Compound & Space group & Functional & Formation energy [eV per atom] \\
\hline
ordered Hf$_{0.75}$Zr$_{0.25}$N & Imm2 & LDA & -2.17 \\